Calculations on the Pb3SSe2 (010) surface (space group P21/m, monoclinic) (t_film = 4.3 Å) with WC yield a conduction band minimum below the vacuum level of 3.17 eV.

Calculations on a substitutional S impurity at the Se site in a sheet of ScAgP2Se6 (on 1 of 18 sublattice sites) with PBEsol yield a conduction band minimum below the vacuum level of 4.08 eV.